Formula, Space group, Case, Theory, Remark, Result
wittichenite-type Cu3SbS3, -, -, "r²SCAN with the gap of HSE06, with independent particles", -, max. principal RI (λ = 1550 nm) 3.06
TiSn2O4, P42/mbc, compare: mixture, PBEsol against the same mixture relaxed again, -, PBEsol energy relative to the mixture of competing phases -7 meV atom⁻¹
Ba3O2, I41md, -, r²SCAN, -, net magnetic moment μ 0.00 Bohr magnetons per atom
tetragonal ScTi4N5, I4/m, -, GGA-PBEsol, -, phonon-limited resistivity along the most conductive direction at 300 K 17.51 μΩ·cm; ratio of the resistivity along the least conductive direction to that along the most conductive 1.03; phonon-limited electrical resistivity at 77 K from the Ziman formula 1.11 μΩ·cm; phonon-limited (1/ρ)(dρ/dT) at T = 300 K 0.457 % per K; electron momentum relaxation time at 300 K (Drude model) 6.7 fs; unscreened plasma energy ħω_p calculated with the PBEsol functional 6.42 eV
CsCl-type CsAu, Pm-3m, (211) surface, r²SCAN, -, specific surface energy 0.19 J m⁻²
monoclinic Pt3Si(20-1) surface, C2/m, -, r²SCAN, -, specific surface energy 1.60 J m⁻²
orthorhombic Zn2GeSiN4, Pmn21, -, r²SCAN, -, ion-clamped dielectric constant (r²SCAN) 5.13
hexagonal Zr5SiSb3, P63/mcm, -, r²SCAN, -, volume 21.0 Å³ per atom
TiGeO4, Cmmm, -, HSE, -, calculated bandgap energy 2.91 eV
La3Ni2Ga3, C2/m, -, r²SCAN, -, formation energy per atom -0.59 eV atom⁻¹
cubic Co3NiSi8, Pm-3m, -, r²SCAN with the coupling to phonons, -, "electronic heat capacity coefficient calculated with r2SCAN, after any correction for spin-orbit interaction 8.70 mJ/(mol K²)"
NdPd2Sn2, P4/nmm, -, "r²SCAN, for the best-conducting or the mean polarisation", above a zero of ε1 at 2.74 eV that is too damped to count, energy of the lowest-lying plasmon mode for the most conducting or the mean polarization 12.43 eV